Within r2SCAN+rVV10, the band of the bend of CH bonded to two C and Ru (the 2nd highest in wavenumber of 6 such; one mode per cell) at the reacting site after the step RuCp2 → Ru(C5H5)* + C5H5* on Ir(111), with a quarter layer of O in fcc hollows (2×2) (1.0 nm² cell) (remark: not checked against measurements; the product may have lower forms) is found to have an infrared intensity I_⊥ (per cell, field perpendicular to the surface plane) of 0.0 km/mol. An In atom (bonded to 6 O; 3.57 Å from the defect) at an O vacancy (charge +2; the missing O was bonded to 2 In and 1 Zn; nearest metals Zn at 1.5 Å, In at 2.1 Å, Zn at 2.7 Å, In at 2.9 Å and Zn at 3.1 Å) in amorphous In-Zn-O with In:Zn = 2:1 was studied in LAK on r2SCAN geometries (remark: such values missed their lab check, which had only other elements; a learned potential made the glass), where its ¹¹⁵In C_Q equals -149 MHz. Si2Cl6 adsorbed on the hydroxylated (-111) surface of monoclinic HfO2 carrying 2.3 terminal OH, 2.3 bridging OH and 2.3 H2O per nm² (coverage 0.76 per nm², reacted: split into Si2Cl4 (on O) and 2 × Cl (on Hf), 2 Si-Cl bonds opened) was studied in ωB97M-V//r2SCAN+rVV10 (remark: not checked against measurements; other products may be lower), where its reactive adsorption energy relative to the gas-phase molecule (negative = exothermic) equals -2.82 eV. A free-standing 0.49 nm thick (0001) film of Ta2N [P-3m1] (3 atomic layers, both faces Ta-terminated and cut 1.26 Å above the next N layer, 300 K, current along [1-100]) was studied in r2SCAN (remark: not checked against measurements), where its width-normalised Sharvin conductance G_Sh/W equals 5.98 G₀/nm, its ballistic conductance per unit cross-sectional area equals 0.946 ×10¹⁵ S/m², its (G_bal/A)/(G_bal/A)_bulk equals 1.34 and its (σ/τ)/(σ/τ)_bulk at equal constant τ equals 1.26.